| Formula | Symmetry | Method | Mean Mg-site bond distance (CN = 6) [Å] |
|---|---|---|---|
| Pb3Sn2MgS6 | C2/m | GGA-PBEsol | 2.698 |
| MgBiF₆ | C2/m | r²SCAN+D3(BJ) | 1.988 |
| Mg₄HgO₅ | C2/m | r²SCAN | 2.145 |